Calculated properties

RS-DDH predicts that Cs2AlGaC4O12 in P-1 (+1% uniaxial strain along [100]) has a threshold energy for strong absorption (10 per micrometer) of 8.918 eV, a reflectivity R(λ = 589 nm) of 4.664 %, a 589 nm refractive index of 1.551, an optical constant k at λ = 589 nm of 0.000, a 193 nm refractive index of 1.656 and an optical constant k at λ = 193 nm of 0.000.